PBEsol+DMFT at 600 K with a fixed double counting, paramagnetic gives Mn9Be5Si13 [#107] (double counting: fixed, kelvin: 600) a coefficient of the T-linear electronic heat capacity per formula unit in DMFT of 28.8 mJ/(mol K²).